Experimentally, unstrained Ge (diamond, Fd-3m) has a refractive index of 4 (300 K). Ge in P43212 (-1.5% biaxial strain in the (100) plane) was studied in TASK, where its onset of the high-absorption region (α ≥ 10/μm) equals 1.749 eV, its reflectance R at λ = 589 nm equals 53.16 %, its index of refraction at 589 nm equals 6.039, its imaginary part of the refractive index at 589 nm equals 1.425, its index of refraction at 193 nm equals 1.040 and its imaginary part of the refractive index at 193 nm equals 2.693. Within HSE, AsO6SbSr in P312, trigonal is found to have an onset of the high-absorption region (α ≥ 10/μm) of 5.902 eV, a reflectance R at λ = 589 nm of 7.962 %, an index of refraction at 589 nm of 1.786, an imaginary part of the refractive index at 589 nm of 0.000, an index of refraction at 193 nm of 2.150 and an imaginary part of the refractive index at 193 nm of 0.307. Li9NTe3 in Pm-3m, cubic was studied in LAK, where its onset of the high-absorption region (α ≥ 10/μm) equals 4.207 eV, its reflectance R at λ = 589 nm equals 16.72 %, its index of refraction at 589 nm equals 2.383, its imaginary part of the refractive index at 589 nm equals 0.000, its index of refraction at 193 nm equals 2.057 and its imaginary part of the refractive index at 193 nm equals 2.259. Cu4Hf2SSe5 in Pm, monoclinic was studied in TASK, where its onset of the high-absorption region (α ≥ 10/μm) equals 2.232 eV, its reflectance R at λ = 589 nm equals 31.03 %, its index of refraction at 589 nm equals 3.480, its imaginary part of the refractive index at 589 nm equals 0.336, its index of refraction at 193 nm equals 2.085 and its imaginary part of the refractive index at 193 nm equals 1.296. Within r²SCAN, wolframite-type indium tantalate (-2% (010) biaxial strain) is found to have an onset of the high-absorption region (α ≥ 10/μm) of 4.826 eV, a reflectance R at λ = 589 nm of 13.78 %, an index of refraction at 589 nm of 2.181, an imaginary part of the refractive index at 589 nm of 0.000, an index of refraction at 193 nm of 2.300 and an imaginary part of the refractive index at 193 nm of 1.386. Li7O6Ta in R3, rhombohedral (under +0.75% shear between [0001] and [11-20]) was studied in GGA-PBEsol, where its onset of the high-absorption region (α ≥ 10/μm) equals 4.730 eV, its reflectance R at λ = 589 nm equals 11.27 %, its index of refraction at 589 nm equals 2.010, its imaginary part of the refractive index at 589 nm equals 0.000, its index of refraction at 193 nm equals 1.610 and its imaginary part of the refractive index at 193 nm equals 0.884. GaO3Sb in Pnma, orthorhombic was studied in GGA-PBEsol, where its onset of the high-absorption region (α ≥ 10/μm) equals 2.597 eV, its reflectance R at λ = 589 nm equals 26.65 %, its index of refraction at 589 nm equals 3.134, its imaginary part of the refractive index at 589 nm equals 0.018, its index of refraction at 193 nm equals 2.067 and its imaginary part of the refractive index at 193 nm equals 1.733. Ca6N6OW2 in R-3, rhombohedral was studied in HSE, where its onset of the high-absorption region (α ≥ 10/μm) equals 2.538 eV, its reflectance R at λ = 589 nm equals 21.15 %, its index of refraction at 589 nm equals 2.703, its imaginary part of the refractive index at 589 nm equals 0.000, its index of refraction at 193 nm equals 2.260 and its imaginary part of the refractive index at 193 nm equals 1.537. Cs2AlGaC4O12 in P-1 (-2% uniaxial strain along [100]) was studied in RS-DDH, where its onset of the high-absorption region (α ≥ 10/μm) equals 8.904 eV, its reflectance R at λ = 589 nm equals 4.712 %, its index of refraction at 589 nm equals 1.554, its imaginary part of the refractive index at 589 nm equals 0.000, its index of refraction at 193 nm equals 1.659 and its imaginary part of the refractive index at 193 nm equals 0.000. BiCdPSr2 in Cmc21, orthorhombic (with the lattice vectors of Ca2CdPBi) was studied in GGA-PBEsol, where its onset of the high-absorption region (α ≥ 10/μm) equals 1.673 eV, its reflectance R at λ = 589 nm equals 43.93 %, its index of refraction at 589 nm equals 4.548, its imaginary part of the refractive index at 589 nm equals 1.291, its index of refraction at 193 nm equals 1.196 and its imaginary part of the refractive index at 193 nm equals 1.780. bismuth selenochloride (BiSeCl) in P21/m, monoclinic was studied in rev-vdW-DF2, where its onset of the high-absorption region (α ≥ 10/μm) equals 2.372 eV, its reflectance R at λ = 589 nm equals 34.11 %, its index of refraction at 589 nm equals 3.797, its imaginary part of the refractive index at 589 nm equals 0.194, its index of refraction at 193 nm equals 0.664 and its imaginary part of the refractive index at 193 nm equals 1.325. Within TASK, MgO4Sr in C2, monoclinic (+0.5% (100) biaxial strain) is found to have an onset of the high-absorption region (α ≥ 10/μm) of 5.079 eV, a reflectance R at λ = 589 nm of 6.258 %, an index of refraction at 589 nm of 1.667, an imaginary part of the refractive index at 589 nm of 0.000, an index of refraction at 193 nm of 1.646 and an imaginary part of the refractive index at 193 nm of 0.121. Within TASK, Ag3NaS2Se2Zr in Cmm2, orthorhombic is found to have an onset of the high-absorption region (α ≥ 10/μm) of 3.248 eV, a reflectance R at λ = 589 nm of 16.30 %, an index of refraction at 589 nm of 2.354, an imaginary part of the refractive index at 589 nm of 0.000, an index of refraction at 193 nm of 1.764 and an imaginary part of the refractive index at 193 nm of 1.050. Within B3PW91, lithium barium orthosilicate (Li2BaSiO4) in I-42m, tetragonal (-1% (100) biaxial strain) is found to have an onset of the high-absorption region (α ≥ 10/μm) of 7.948 eV, a reflectance R at λ = 589 nm of 6.635 %, an index of refraction at 589 nm of 1.694, an imaginary part of the refractive index at 589 nm of 0.000, an index of refraction at 193 nm of 1.898 and an imaginary part of the refractive index at 193 nm of 0.000. Within HLE17, AlKSe2 in I4/mcm, tetragonal (-1.2% (001) biaxial strain) is found to have an onset of the high-absorption region (α ≥ 10/μm) of 4.428 eV, a reflectance R at λ = 589 nm of 13.68 %, an index of refraction at 589 nm of 2.174, an imaginary part of the refractive index at 589 nm of 0.000, an index of refraction at 193 nm of 2.636 and an imaginary part of the refractive index at 193 nm of 1.650. S2TeY2 in I4/mmm, tetragonal was studied in r²SCAN, where its onset of the high-absorption region (α ≥ 10/μm) equals 2.098 eV, its reflectance R at λ = 589 nm equals 30.31 %, its index of refraction at 589 nm equals 3.376, its imaginary part of the refractive index at 589 nm equals 0.475, its index of refraction at 193 nm equals 1.519 and its imaginary part of the refractive index at 193 nm equals 1.644.